According to PBE, F substituting for O (site 1 of 2) in SrCa2Cu3O6 (space group P2/m, #10) (1 out of 12) has a substitutional energy of -1.39 eV.